Computed values

amorphous Si3N4 with 4.3 F and 4.3 NH per nm², surface Si atom (bonded to 3 N, and to O of the adsorbate; 2.1 Å below the adsorbate-free surface's top heavy atom) beside reacted O2 (split into O (on N) and O (on Si)), coverage 0.86 per nm²
functional: HSE06 ΔSCF on r2SCAN+rVV10 geometries
remark: its lab check passed, but had no case like this; one small patch, and a learned potential made the glass; the surface is metastable, as it has a lower form; other products may be lower
binding energy Eb of the silicon 2p3/2 level with respect to the vacuum level of the surface without adsorbates (calibrated to one measured line): 106.79 eV
silicon 2p3/2 core-electron binding energy shift (ΔCEBE) from the same level in the substrate: -0.30 eV